Computed values

At the DFT (r2SCAN) level, ScHfAu2Ga2 [P-6m2] shows a density of electronic states at εF of 0.66 per eV per atom. At the DFT (r2SCAN) level, Sc8GeSe4S3 [R-3m] shows a R(450 nm) of 27 %, a R(550 nm) of 31 %, a R(633 nm) of 31 % and a R(650 nm) of 32 %. At the DFT (r2SCAN) level, MgNb2Pt9 [P4/mmm] shows a real dielectric function ε1(633 nm) of 14 and an imaginary part of the dielectric constant at a wavelength of 633 nm of 35. According to r²SCAN+rVV10, Rb6HgS4 [P63mc] has a stiffness coefficient c11 of 40.5 GPa, a stiffness coefficient c12 of 18.8 GPa, a stiffness coefficient c13 of 17.0 GPa, a stiffness coefficient c33 of 26.0 GPa and a stiffness coefficient c44 of 10.7 GPa. At the DFT (r2SCAN) level, ordered CaIn0.8Al0.2 [P4/mmm] shows an imaginary part of the interband dielectric function at 0.5 eV of 6.3, an imaginary part of the interband dielectric function at 0.75 eV of 7.9, an imaginary part of the interband dielectric function at 1 eV of 12, an imaginary part of the interband dielectric function at 1.25 eV of 15, an imaginary part of the interband dielectric function at 1.5 eV of 20 and an imaginary part of the interband dielectric function at 2 eV of 12. According to r²SCAN+rVV10, AgIn2Te3At [Cm] has a calculated bandgap energy of 0.67 eV. At the DFT (r2SCAN) level, ZrNi2Ga2 [P4/nmm] shows a PDOS(EF) of zirconium 4d orbitals per eV per atom of Zr of 1.10, a PDOS(EF) of nickel 3d orbitals per eV per atom of Ni of 0.54, a PDOS(EF) of gallium 4s orbitals per eV per atom of Ga of 0.022 and a PDOS(EF) of gallium 4p orbitals per eV per atom of Ga of 0.29. According to DFT (r2SCAN), Hf7P4 [C2/m] has an enthalpy of formation of -1.16 eV atom⁻¹. At the DFT (r2SCAN) level, Sc2AgGa [Fm-3m] shows a bare Drude plasma energy of 3.30 eV, a lowest plasmon frequency of 12.94 eV, an absorptance averaged over the solar spectrum in the opaque limit of 50 %, a light transmittance τv of a 10 nm layer of 32 % and an average imaginary part of the interband relative permittivity (800–2500 nm) of 27. According to r²SCAN+rVV10, In3AsP2 [Cc] has an occupied As 4p band center relative to the valence band maximum of -2.39 eV, a P 3p orbital occupancy per atom of 3.8 and an occupied P 3p band center relative to the valence band maximum of -2.68 eV. At the DFT (r2SCAN) level, RaThN2 [P63/mmc] shows a volume of 20.5 Å³ per atom. At the r²SCAN+rVV10 level, Tl2OsBr4Cl2 [C2/m] shows a m*_DOS (electrons) of 7.5 m0, a Nc at room temperature of 5.2e+20 per cm³, a spacing of the two lowest conduction bands in the spin channel of the CBM of 0.00 eV, an effective mass of holes of 3.8 m0, a hole density-of-states effective mass of 6.0 m0 and an effective density of states for holes at room temperature of 3.7e+20 per cm³.